Simulation summary

Compound, Space group, Case, Functional, Remark, Formation energy [eV]
Ga₆PAs₃Sb₂, Pmm2, "neutral missing gallium atom (site 3 of 6), 24-atom host supercell, chemical potentials taken from the elemental phases", PBE, -, 3.18
ordered In₀.₅Ga₀.₅As, P1, "neutral interstitial hydrogen, 24-atom host supercell, chemical potentials taken from the elemental phases", PBE+D3(BJ), doubtful: it includes the strain energy of another functional's geometry, 1.43
ordered AlSb₀.₇₅As₀.₂₅, P4̄3m, "neutral arsenic-on-antimony antisite, 32-atom host supercell, chemical potentials taken from the elemental phases", PBE, -, -0.54
NbW₃Te₈, Pm, "neutral missing tellurium atom (site 3 of 8), 24-atom host supercell, chemical potentials taken from the elemental phases", rev-vdW-DF2, -, 2.80
antimony(III) selenide (Sb₂Se₃), -, "neutral selenium-on-antimony antisite (6-fold site) in a sheet, 30-atom cell, Sb-rich growth conditions", PET-MAD-S 1.6 (machine-learned potential), -, 2.05
barium disulfide (BaS₂), C2/c, "neutral interstitial oxygen, 24-atom cell, S-rich growth conditions", r2SCAN, -, -1.13
Ti2MnCo, Fm-3m, "neutral Ti-on-Mn antisite, 32-atom cell, from the pure elements", SevenNet-0 (machine-learned potential), -, 1.50
CuGaW₂O₈, P2, "neutral missing tungsten atom (6-fold site), 24-atom host supercell, chemical potentials taken from the elemental phases", r2SCAN, -, 12.21
PtSeTe, P3m1, "neutral platinum self-interstitial, 27-atom host supercell, chemical potentials taken from the elemental phases", SCAN, doubtful: it includes the strain energy of another functional's geometry, 2.02
MgCdSn₂O₆, R3, "neutral cadmium-on-tin antisite (site 2 of 2), 40-atom host supercell, chemical potentials taken from the elemental phases", MACE-MPA-0+D3(BJ) (machine-learned potential), -, 4.71
WRuSi, P31m, "neutral tungsten-on-silicon antisite (3-fold site), 27-atom host supercell, chemical potentials taken from the elemental phases", MACE-MPA-0 (machine-learned potential), -, 2.65
InSb₃Se₃Te₃, P1, "neutral selenium-on-antimony antisite (site 3 of 3), 30-atom host supercell, chemical potentials taken from the elemental phases", r2SCAN+D3(BJ), doubtful: it includes the strain energy of another functional's geometry, 1.21
HfSSe, -, "neutral missing selenium atom in a sheet, 36-atom host supercell, chemical potentials taken from the elemental phases", MACE-MPA-0 (machine-learned potential), -, 2.55
Lu₂Si₄TaNbO₁₆, P4̄m2, "neutral missing oxygen atom (site 1 of 4), 24-atom host supercell, chemical potentials taken from the elemental phases", rSCAN, doubtful: it includes the strain energy of another functional's geometry, 5.78
Ti₅AlSiC₃, R3m, "neutral missing carbon atom (site 1 of 3), 40-atom host supercell, chemical potentials taken from the elemental phases", PBEsol, -, 2.45
CsInMoWO₈, P3m1, "neutral cesium self-interstitial, 36-atom host supercell, chemical potentials taken from the elemental phases", PBE, -, -0.35